Calculations on HgAsO₃ (P6₃/mcm, #193) with r²SCAN+rVV10 yield a hole mass in the heaviest direction of 1.83 mₑ, a holes' distance to the next band at their edge of 0.83 eV, an electrons' least distance to the next band, among the states near their edge of 1.65 eV, a holes' least distance to the next band, among the states near their edge of 0.51 eV, a distance from the electrons' edge to the other spin's of 0.00 eV and a distance from the holes' edge to the other spin's of 0.00 eV.
Calculations on Gd₂SnO₂Cl₄ (P4mm, #99) with r²SCAN+rVV10 yield a volume of 22.0 Å³ per atom.
With DFT (r2SCAN), we obtain for BaScO2F (P4/mmm) a density of 5.37 g/cm³, an energy above competing phases of 75 meV/atom and a cohesive energy of 6.24 eV/atom.
With r²SCAN, from the optical spectrum, we obtain for FeB-type YNi (Pnma) a plasma energy of the free electrons of 3.54 eV.
Calculations on Ag4PbP10 (R3m) with DFT (r2SCAN) yield a theoretical band gap of 0.43 eV.
With DFT (r2SCAN), we obtain for stannous tungstate (SnWO₄) (I4₁/a, #88) a density of 7.05 g/cm³, an energy above competing phases of 79 meV/atom and a cohesive energy of 5.71 eV/atom.
With DFT (r2SCAN), we obtain for RaBaNi₂O₆ (P6̄m2, #187) (remark: with a line 86% as strong at 637 cm⁻¹) a strongest Raman line above 50 cm⁻¹ of 434 cm⁻¹.
With r²SCAN+rVV10, we obtain for SrMgZnTe (F-43m) (remark: the magnetic order is undecided) a largest atomic moment of 0.10 μB, a magnetisation of 0.05 T and a size of the spin polarisation at Fermi level of 3 %.